Computed values

| crystal | space group | method | result |
|---|---|---|---|
| K₃Zn₃As₂P | Cmcm | HSE06 | calculated band gap 1.35 eV |
| Hf₂In(112̄0) surface | P6₃/mmc | r2SCAN | vacuum work function 3.37 eV |
| ScGe5Nb18S36 | P321 | r2SCAN | average volume per atom 19.8 Å³/atom |
| Hf₂Nb₃Ge₄(1 0 1) surface | Pnma | r2SCAN | adsorption energy of intact CH₄ (r²SCAN) -0.29 eV |
| LaY₂O₃(OH)Se(0001) surface | R3̄m | r²SCAN+rVV10 | semilocal ionization energy 2.48 eV; χ (semilocal DFT) -0.10 eV |
| ReB₃O₈ | Amm2 | r2SCAN | density ρ 3.88 g/cm³; energy above the convex hull of competing phases 44 meV atom⁻¹; cohesive energy of the solid 6.23 eV atom⁻¹ |
| SnSb3S3Br5 | P1 | HSE06 | calculated band gap 2.07 eV |
| V₄₈Ga₁₅BC₁₆(0 1 1) surface | Pmm2 | r2SCAN | surface energy σ 2.53 J/m2 |
| AgCuReCl₆ | P2₁ | r²SCAN+rVV10 | average volume per atom 22.5 Å³/atom |
| KC4 | Pmma | r²SCAN+rVV10 | density ρ 2.54 g/cm³; cohesive energy of the solid 6.32 eV atom⁻¹; D(E_F) 0.223 per eV per atom |
| NdCo₂Al(0 0 1) surface | C2/m | RPBE | ΔE_H (RPBE) -0.51 eV; ΔE_N (RPBE) -1.01 eV; ΔE_H* − ΔE_N* (RPBE) 0.50 eV |
| Zr₃NiSi₃ | C2/m | r2SCAN | shear elastic modulus 96 GPa; Young modulus 241 GPa |